Relaxed structures from a DFT study of V at the Σ5 (210)[001] symmetric tilt grain boundary in bcc Mo

They can include metastable forms and reference structures, such as a clean host or a free molecule. Learned potentials proposed many of the starting structures, and made any amorphous part.

A slab (Mo145V), relaxed in r2SCAN with the first 21 atoms held:
146
Lattice="12.6031 0 0 0 7.0453 0 0 0 38.36" pbc="T T F"
Mo 2.376 6.385 17.696
Mo 5.518 6.445 17.735
Mo 8.611 6.407 17.716
Mo 11.773 6.369 17.674
Mo 0.765 4.234 18.107
Mo 3.894 4.19 18.112
Mo 7.087 4.167 18.13
Mo 10.257 4.192 18.113
Mo 11.947 1.785 18.876
Mo 1.913 1.766 19.008
Mo 9.458 1.677 19.153
Mo 4.397 1.759 19.28
Mo 6.964 1.787 19.431
Mo 2.398 4.194 20.187
Mo 5.528 4.236 20.19
Mo 8.638 4.195 20.188
Mo 11.805 4.174 20.171
Mo 0.776 6.447 20.563
Mo 3.915 6.391 20.597
Mo 7.118 6.372 20.633
Mo 10.282 6.41 20.575
Mo 5.489 4.873 6.517
Mo 8.648 4.85 6.534
Mo 0.767 2.701 7.15
Mo 3.979 2.875 7.125
Mo 7.085 2.875 7.101
Mo 10.144 2.881 7.151
Mo 2.33 0.8 7.706
Mo 5.493 0.79 7.732
Mo 8.645 0.799 7.739
Mo 11.804 0.804 7.71
Mo 7.077 5.631 8.346
Mo 3.939 5.663 8.342
Mo 10.193 5.649 8.354
Mo 0.768 5.757 8.424
Mo 5.506 3.535 9.134
V 8.645 3.526 9.127
Mo 2.341 3.558 9.052
Mo 11.784 3.561 9.058
Mo 0.765 1.431 9.797
Mo 3.906 1.42 9.781
Mo 7.076 1.411 9.791
Mo 10.221 1.43 9.779
Mo 8.653 6.344 10.501
Mo 2.33 6.355 10.461
Mo 5.482 6.357 10.51
Mo 11.8 6.358 10.457
Mo 0.765 4.242 11.179
Mo 3.913 4.25 11.193
Mo 7.08 4.249 11.208
Mo 10.213 4.248 11.173
Mo 2.346 2.133 11.892
Mo 5.498 2.131 11.919
Mo 8.637 2.133 11.903
Mo 11.789 2.132 11.887
Mo 0.768 0.02 12.575
Mo 3.927 0.023 12.604
Mo 7.066 0.027 12.631
Mo 10.207 0.021 12.592
Mo 2.345 4.966 13.306
Mo 5.497 4.955 13.328
Mo 8.636 4.955 13.321
Mo 11.789 4.966 13.292
Mo 0.767 2.858 13.961
Mo 3.921 2.856 14
Mo 7.067 2.851 14.026
Mo 10.213 2.857 13.977
Mo 2.35 0.715 14.713
Mo 5.496 0.712 14.737
Mo 8.633 0.709 14.724
Mo 11.792 0.713 14.699
Mo 0.769 5.676 15.412
Mo 3.923 5.682 15.442
Mo 10.214 5.676 15.427
Mo 7.066 5.686 15.47
Mo 5.486 3.546 16.11
Mo 8.659 3.547 16.102
Mo 2.323 3.556 16.085
Mo 11.807 3.553 16.069
Mo 0.763 1.407 16.667
Mo 10.239 1.412 16.7
Mo 3.874 1.422 16.77
Mo 7.081 1.432 16.865
Mo 11.807 1.435 21.444
Mo 2.417 1.423 21.524
Mo 5.528 1.41 21.633
Mo 8.655 1.415 21.605
Mo 0.802 3.543 22.18
Mo 3.967 3.557 22.212
Mo 7.088 3.55 22.226
Mo 10.234 3.552 22.196
Mo 11.829 5.688 22.836
Mo 2.368 5.683 22.859
Mo 5.521 5.678 22.888
Mo 8.68 5.679 22.877
Mo 0.795 0.712 23.564
Mo 3.939 0.713 23.582
Mo 7.102 0.715 23.604
Mo 10.263 0.71 23.569
Mo 2.369 2.857 24.297
Mo 5.522 2.864 24.341
Mo 8.679 2.86 24.326
Mo 11.828 2.855 24.279
Mo 0.795 4.949 24.959
Mo 3.942 4.965 24.992
Mo 7.101 4.963 24.993
Mo 10.257 4.96 24.981
Mo 2.364 0.03 25.695
Mo 5.521 0.027 25.722
Mo 8.683 0.026 25.714
Mo 11.832 0.03 25.681
Mo 0.797 2.136 26.387
Mo 3.942 2.125 26.401
Mo 7.101 2.133 26.417
Mo 10.257 2.124 26.395
Mo 2.371 4.256 27.099
Mo 5.529 4.256 27.125
Mo 8.672 4.255 27.118
Mo 11.826 4.254 27.092
Mo 0.796 6.349 27.771
Mo 7.101 6.347 27.824
Mo 3.958 6.353 27.829
Mo 10.241 6.352 27.822
Mo 2.376 1.41 28.536
Mo 5.535 1.427 28.535
Mo 8.666 1.426 28.53
Mo 11.822 1.409 28.531
Mo 0.798 3.534 29.182
Mo 3.951 3.529 29.197
Mo 10.248 3.528 29.192
Mo 7.1 3.571 29.246
Mo 2.378 5.658 29.972
Mo 5.527 5.701 29.957
Mo 8.673 5.7 29.953
Mo 11.82 5.656 29.968
Mo 0.798 0.772 30.572
Mo 3.967 0.806 30.61
Mo 7.1 0.769 30.575
Mo 10.231 0.806 30.604
Mo 5.474 2.875 31.192
Mo 8.726 2.874 31.19
Mo 2.351 2.886 31.272
Mo 11.846 2.884 31.269
Mo 3.909 4.894 31.801
Mo 10.29 4.895 31.797
Mo 0.795 4.779 31.854
